PET-OMat-S (machine-learned potential) predicts that the (11-20) face of InZnVF6 (#149) (10.7 Å thick layer) has a surface energy of 0.39 J/m².

r2SCAN predicts that an Au atom occupying an Ir lattice site (AuIr) (site 2 of 4) in La3Ir8In (#8) (sublattice concentration 1/24) has a density of states within about 0.4 eV of the Fermi level of 0.822 states/eV per atom.

HISS+SOC predicts that BaRh2Zn (#166) has a density of states within about 0.2 eV of the Fermi level of 0.306 states/eV per atom and a mean Fermi velocity of 6.122 10⁵ m/s.

HSE06 predicts that a neutral C interstitial defect (C(i)) in Sc2HfN3 (#164) (24 atoms/cell) has a density of states within about 0.4 eV of the Fermi level of 0.137 states/eV per atom.

rev-vdW-DF2 gives the (11-20) face of Zn2WMoN4 (#187) (7.2 Å thick layer) (remark: doubtful: it includes the strain energy of another functional's geometry) a surface energy of 2.75 J/m².

r2SCAN predicts that a Br atom occupying a S lattice site (BrS) (site 3 of 3) in La3AgSnS7 (#173) (sublattice concentration 1/28) (remark: doubtful: a missing or small moment may come from starting with too little spin, or none) has a substitution energy of 1.07 eV.

HSE06 gives CsK2I3 (#139) an elastic constant C44 of 3.13 GPa, a Poisson's ratio (Hill average) of 0.283, a longitudinal speed of sound in a polycrystal of 2.271 km/s, a transverse speed of sound in a polycrystal of 1.249 km/s and an elastic Debye temperature of 111.8 K.

r²SCAN+rVV10 predicts that the (11-20) face of PdNi2InSb (#156) (4.2 Å thick layer) has a theoretical band gap of 0.00 eV.

HSE06 predicts that HfPt3Pd4 (#71) (remark: doubtful: it includes the strain energy of another functional's geometry) has a formation energy of -0.67 eV per atom.

PBEsol predicts that a Zn atom occupying an Au lattice site (ZnAu) in RbKAuP (#11) (sublattice concentration 1/8) (remark: doubtful) has a substitution energy of 0.99 eV.

r²SCAN+D3(BJ)-ATM gives FrOsF6 (#148) a net magnetic moment of 0.38 μB per atom.

HSE06 gives the (100) face of Ga4AlSb5 (#119) (8.7 Å thick layer) an electron affinity of 3.85 eV.